DFT-PBE gives monoclinic HfTiCN (Pm) (superlattice period 2 + 2) a density ρ of 9.426 g/cm3, an average distance from each atom to its closest neighbor of 2.171 angstrom, a unit-cell edge length a of 5.465 angstrom, a b-axis lattice constant of 3.159 angstrom, a cell parameter along the c axis of 10.46 angstrom and a conventional unit-cell parameter β of 99.95 °.
DFT-r2SCAN predicts that Sc2Ta2AuAg (Cm) has a DOS within ~0.4 eV of E_F of 0.610 states/eV per atom.
DFT-r2SCAN predicts that TiZrN2 (C2/m) has a cell volume per atom of 10.9 Å³ per atom.
DFT-PBEsol predicts that orthorhombic InGaPAs (Pmm2) (superlattice period 1 + 1) (remark: doubtful: the gap is so narrow that the bands may be inverted) has a CBM effective mass of 0.03 m₀.
DFT-PBE predicts that orthorhombic Mn-Fe-Co compound MnFe2Co (Pmmm) has a unit-cell edge length a of 2.809 angstrom, a b-axis lattice constant of 4.026 angstrom, a cell parameter along the c axis of 4.033 angstrom, a density ρ of 8.213 g/cm3, an average distance from each atom to its closest neighbor of 2.455 angstrom and an average distance d_avg from Co to the 8 nearest atoms of 2.456 angstrom.
r²SCAN+D3(BJ) gives a 2D form of bismuth telluride Bi2Te3 (remark: doubtful: it includes the strain energy of another functional's geometry) a formation energy from the elements of -0.20 eV per atom.
r²SCAN+D3(BJ) predicts that a 2D form of WSTe (bilayer, 180° twist, S on top of W) (remark: doubtful) has an E_vac − E_VBM of 3.10 eV.
MACE-MPA-0 (machine-learned potential) predicts that rhombohedral Cs2WBr3Cl3 (R-3m) (superlattice period 2 + 2) has a modulus of rigidity (Hill average) of 4.08 GPa, a VRH-averaged elastic modulus E of 9.98 GPa, a ν_H of 0.224, a polycrystalline longitudinal sound velocity of 1.677 km/s, a speed of sound (shear waves, polycrystal) of 1.000 km/s and a θ_D from the mean sound velocity of 99.81 K.